DFT results

According to r²SCAN+rVV10, the (110) surface plane of Ba3Sn2O5S2 [I2_13, no. 199] (remark: perhaps lowered by a distortion) has a surface energy of 0.6 J/m². At the DFT (r2SCAN) level, the (10-17) surface plane of NaLuO2 [R-3m, no. 166] shows a surface energy of 1.0 J/m². According to DFT (r2SCAN), the (112) surface plane of VW2Si6 [I4/mmm, no. 139] has a surface energy of 2.6 J/m². At the DFT (r2SCAN) level, the (001) surface plane of Cs2SnGe [P-42c, no. 112] shows a surface energy of 0.2 J/m². At the DFT (r2SCAN) level, the (010) surface plane of HfTaWGe [Cmcm, no. 63] shows a surface energy of 1.6 J/m². At the DFT (r2SCAN) level, the (001) surface plane of LiCu2Zn2Al7 [P4/mmm, no. 123] shows a surface energy of 1.0 J/m². At the DFT (PBEsol) level, the (20-21) surface of Y3AlSi5 [P-62m] shows a surface energy of 1.0 J/m². According to DFT (r2SCAN), the (011) surface plane of K4ZnSeS2 [P-1, no. 2] has a surface energy of 0.2 J/m². At the DFT (r2SCAN) level, the (0001) surface plane of CdAlGe3Si3AsS [R3m, no. 160] shows a surface energy of 0.9 J/m². According to r²SCAN+rVV10, the (0001) surface plane of PaOs3B [P6_3/mmc, no. 194] has a surface energy of 2.6 J/m². According to DFT (r2SCAN), the (10-10) surface plane of LiAuGe2Cl6 [R-3, no. 148] has a surface energy of 0.0 J/m². At the DFT (r2SCAN) level, the (12-32) surface plane of Si13C14P [R3, no. 146] shows a surface energy of 3.6 J/m².